DFT results

| crystal | system | method | remark | isotropic ¹³C hyperfine coupling a [MHz] | axial ¹³C hyperfine coupling b (A∥ = a + 2b) [MHz] |
|---|---|---|---|---|---|
| β-CSi | Cu incorporated on the Si sublattice, 3C polytype, charge +1, spin 1, about C3v symmetry, nucleus: C with 4 Si at 1.89 Å, 4.73 Å from the atom with the most spin, mean of 3 alike | r²SCAN on HSE06 geometries | in a test radical the isotropic part was over 25% off the all-electron value | 4.10 | 1.57 |